Computed values

## PtSbTe (P213), (100) surface
r²SCAN+rVV10 results
vacuum work function: 4.68 eV

## Y4Te2Se(01-12) slab (#166)
DFT (r2SCAN) results
vacuum work function: 3.69 eV

## AgHf2(111) slab (#140)
r²SCAN+rVV10 results
vacuum work function: 4.03 eV

## Fe3TmSi2(201) slab (#59)
DFT (r2SCAN) results
vacuum work function: 3.47 eV

## Ga8Cu3Ca3(100) slab (#71)
DFT (r2SCAN) results
vacuum work function: 3.92 eV

## Ru2Ta(100) slab (#62)
DFT (r2SCAN) results
vacuum work function: 4.18 eV

## NiLuSi2(110) slab (#63), no spin
DFT (r2SCAN) results
vacuum work function: 3.52 eV

## L21 GaMnNi2(211) slab
DFT (r2SCAN) results
vacuum work function: 4.27 eV